DFT results

With PBEsol, we obtain for TiAg2 (Cmmm) (on the lattice of TiRu2) a net magnetic moment of 0.41 μB per atom. With TASK, we obtain for orthorhombic AlGa4P4Sb (Imm2) (remark: doubtful) a mean electron effective mass of 0.30 electron masses. Calculations on rhombohedral Ni3IrLu2 (R-3m) (using the Sc2IrNi3 cell parameters) with HSE06 yield a computed band gap of 0.00 eV. With PET-OMat-S (machine-learned potential), we obtain for Ga5P4Sb (I-4m2) a lowest optical phonon at the zone centre (negative if imaginary) of 54.21 cm⁻¹, a mean lattice thermal conductivity at 300 K of 19.41 W/(m K), a lattice thermal conductivity across the c axis at 300 K of 23.65 W/(m K) and a mean lattice thermal conductivity at 300 K with a single isotope of each element of 20.00 W/(m K). Calculations on rhombohedral InBSb2 (R3m) with HSE06 yield a volume of 24.5 Å³ per atom. Calculations on cubic IrRuMgGe (F-43m) with PBEsol yield a volume of 13.8 Å³ per atom. With PET-MAD-S 1.6 (machine-learned potential), we obtain for rhombohedral VB3 (R-3m) a formation energy of -0.48 eV per atom. With PET-OMat-S (machine-learned potential), we obtain for tetragonal LiY2Mg (P4mm) a volume of 26.8 Å³ per atom. With r²SCAN+D3(BJ)-ATM, we obtain for NaMgAsO4 (I-4) a lowest optical phonon at the zone centre (negative if imaginary) of 149.6 cm⁻¹, a mean electronic relative permittivity of 2.363, a long-wavelength refractive index (mean over directions) of 1.537 and a birefringence (extraordinary less ordinary index) of 0.009. Calculations on rhombohedral SnCaTe2 (R-3m) with LDA yield a volume of 30.8 Å³ per atom. With PBEsol, we obtain for tetragonal TaCaNO2 (P4mm) a shear modulus (Hill average) of 61.40 GPa, a Young's modulus (Hill average) of 159.1 GPa, an elastic constant C11 of 332.5 GPa, an elastic constant C12 of 76.69 GPa, an elastic constant C13 of 110.1 GPa and an elastic constant C33 of 108.2 GPa. Calculations on orthorhombic WIrO5 (Amm2) with HSE06 yield a formation energy of -1.30 eV per atom.